First-principles data

C16H6O8Zn2 [C2/c] | r2SCAN+rVV10 | me*[010] 3.2 m_e | effective electron mass at 13° to the c direction 23 m_e
trigonal Cl₆RuTi [P31m] | r2SCAN+U+rVV10 | volume 23.2 A^3/atom
SrGa2Si2O8 [P21/c] | r²SCAN | computed smallest direct band-gap energy Eg,dir 4.77 eV
orthorhombic F₆FrMnV [Imma] | HSE06 | computed smallest direct band-gap energy Eg,dir 3.40 eV | computed Eg^SOC 3.36 eV